{"formula": "Y2AuP2O", "sg": "C2/m", "xc": "DFT (r2SCAN)", "ΔH_f [eV per atom]": -1.87}
{"formula": "Pd6AuAl2", "sg": "C2/m", "xc": "DFT (r2SCAN)", "ΔH_f [eV per atom]": -0.53}
{"formula": "Fe3Ni", "sg": "P4/mmm", "xc": "DFT (r2SCAN)", "ΔH_f [eV per atom]": -0.04}
{"formula": "MgPd8Al2", "sg": "Immm", "xc": "DFT (r2SCAN)", "ΔH_f [eV per atom]": -0.60}
{"formula": "V2W4Mo", "sg": "P1", "xc": "DFT (r2SCAN)", "ΔH_f [eV per atom]": -0.09}
{"formula": "CoNi6Pt5", "sg": "Immm", "xc": "DFT (r2SCAN)", "ΔH_f [eV per atom]": -0.10}
{"formula": "ordered La3SbSe1.5S0.5", "sg": "C2/m", "xc": "r2SCAN+rVV10", "ΔH_f [eV per atom]": -2.03}
{"formula": "Rb2CdU2Te6", "sg": "C2/m", "xc": "r2SCAN+rVV10", "ΔH_f [eV per atom]": -0.98}
{"formula": "Ba3Ce2O5F2", "sg": "I4/mmm", "xc": "r2SCAN+U", "ΔH_f [eV per atom]": -3.49}
{"formula": "double perovskite Cs2AgInBr6", "sg": "Fm-3m", "xc": "r2SCAN+rVV10", "ΔH_f [eV per atom]": -1.38}
{"formula": "CoPt5", "sg": "Amm2", "xc": "DFT (r2SCAN)", "ΔH_f [eV per atom]": -0.03}
{"formula": "Ba2Pd8P", "sg": "Amm2", "xc": "DFT (r2SCAN)", "ΔH_f [eV per atom]": -0.59}
{"formula": "Sc3Ir2Pd", "sg": "P4/mmm", "xc": "DFT (r2SCAN)", "ΔH_f [eV per atom]": -1.06}
{"formula": "ordered Fe3Ge0.5Si0.5", "sg": "P4/mmm", "xc": "DFT (r2SCAN)", "ΔH_f [eV per atom]": -0.14}
{"formula": "MgAg5Zn", "sg": "P4/mmm", "xc": "DFT (r2SCAN)", "ΔH_f [eV per atom]": -0.01}
{"formula": "BaHo2CuO5", "sg": "Pnma", "xc": "DFT (r2SCAN)", "ΔH_f [eV per atom]": -3.04}
{"formula": "Nb3Mo", "sg": "Fm-3m", "xc": "DFT (r2SCAN)", "ΔH_f [eV per atom]": -0.05}
{"formula": "C12H14Cl2I4N2Pb", "sg": "P21/c", "xc": "r2SCAN+rVV10", "ΔH_f [eV per atom]": -0.20}
{"formula": "Fr2Fe2Cl7", "sg": "Cm", "xc": "r2SCAN+U+rVV10", "ΔH_f [eV per atom]": -1.51}
{"formula": "TlTh2(PO4)3", "sg": "C2/c", "xc": "DFT (r2SCAN)", "ΔH_f [eV per atom]": -3.01}
{"formula": "SrSc4Mg5", "sg": "P4/mmm", "xc": "DFT (r2SCAN)", "ΔH_f [eV per atom]": -0.02}
{"formula": "Pt2Ge3", "sg": "P63/mmc", "xc": "DFT (r2SCAN)", "ΔH_f [eV per atom]": -0.35}
{"formula": "MnRh2Pt3", "sg": "C2/c", "xc": "DFT (r2SCAN)", "ΔH_f [eV per atom]": -0.28}
{"formula": "V7Ga3H2", "sg": "Cmmm", "xc": "DFT (r2SCAN)", "ΔH_f [eV per atom]": -0.30}